First-principles data

PET-OMAD-S (machine-learned potential) predicts that Pt₇Cu intermetallic (space group Fm3̄m, No. 225) has a formation energy of -0.07 eV atom⁻¹.